Calculated properties

Formula  Space group  Case  Theory  Remark  Enthalpy relative to the rutile structure [meV/atom]
SiO2  P3121  at 9 GPa  r²SCAN  doubtful: it includes the strain energy of another functional's geometry  78.42